Calculated properties

Within LAK on r2SCAN geometries, an In atom (neighbours O at 2.06, 2.13, 2.13, 2.17 and 2.21 Å; nearest metal Zn at 2.91 Å; 6.48 Å from the defect) at an O vacancy holding one H (charge 0; as H on metal; the missing O was bonded to 1 In, 1 Ga and 1 Zn; nearest metals Zn at 1.9 Å, In at 2.3 Å, Ga at 3.2 Å, In at 3.7 Å and In at 3.8 Å) in amorphous InGaZnO4 of low density (5.24 g/cm³) (remark: a learned potential made the glass; it may ionize in a larger cell; this form is never the stable one in HSE06) is found to have an integrated s spin density within the atom's PAW sphere of 0.013 electrons, an on-site p spin magnetisation within the PAW radius of 0.001 electrons and an on-site d spin population (PAW sphere) of 0.000 electrons.